Computed values

## Pr15TmI16O80 (C2, monoclinic)
r²SCAN results
density: 5.60 g/cc
decomposition energy (negative if stable): 57 meV/atom

## ordered In0.875Ga0.125AsF6 (R-3, rhombohedral)
r²SCAN results
density: 4.12 g/cc
decomposition energy (negative if stable): 301 meV/atom
cohesion energy: 3.53 eV/atom